DFT results

With PBEsol, we obtain for monoclinic NaOH [P21/m] (+0.75% biaxial strain in the (010) plane) a me* of 0.46 m_0. With r2SCAN, we obtain for Ba2SnTiO6 [P4/mmm] (at 8 GPa) a me* of 0.39 m_0. Calculations on CoHfO3 [R-3] with r2SCAN yield a me* of 2.43 m_0. With rSCAN, we obtain for MgSc2O4 [I4/mmm] (fixed MgY2O4 cell) a me* of 0.90 m_0. Calculations on In4GaAl2P7 [R3m] with PBEsol yield a me* of 0.12 m_0. Calculations on TaVMoO8 [Cm] (at 10 GPa) with PBEsol yield a me* of 1.05 m_0. With LDA, we obtain for GaS [P6_3mc] ([1-100]–[11-20] shear strain: +3.38%) a me* of 0.42 m_0. With PBE, we obtain for ordered PbHf0.5Ti0.5O3 [P2_1/c] (remark: doubtful) a me* of 0.72 m_0. With PBE, we obtain for LaLuO3 [Pnma] a me* of 2.27 m_0. Calculations on CdZn5O6 [Pmm2] ((001)-plane biaxial strain: +2.4%) with PBE (remark: doubtful: the gap is so narrow that the bands may be inverted) yield a me* of 0.08 m_0. With PBE, we obtain for SbFeO3 [R3m] (+0.75% uniaxial deformation along [0001]) a me* of 3.24 m_0. With PBE, we obtain for Zn6SSe5 [P3m1] a me* of 0.11 m_0.